Simulation summary

wurtzite aluminium nitride, Cr on the Al site (Cr_{Al}), charge 0, spin 3/2, about Cs symmetry, nucleus: Al with 4 N at 1.88 to 1.90 Å, 3.13 Å from the atom with the most spin, mean of 2 alike by HSE06 => quadrupole coupling eQVzz/h of ²⁷Al 1.48 MHz, field-gradient asymmetry η 0.88, net spin on the atom (in its Voronoi cell) 0.010 electrons, net s spin on the atom (in its PAW sphere) 0.003 electrons, net p spin on the atom (in its PAW sphere) 0.004 electrons, net d spin on the atom (in its PAW sphere) 0.002 electrons
α-aluminum(III) oxide, interstitial Ru (Ru_{i}), charge 0, spin 1, about S6 symmetry, nucleus: Al with 6 O at 1.85 to 2.01 Å, 2.81 Å from the atom with the most spin, mean of 6 alike by PBEsol on HSE06 geometries (remark: the ground state is unsure) => quadrupole coupling eQVzz/h of ²⁷Al -1.82 MHz, net spin on the atom (in its Voronoi cell) -0.002 electrons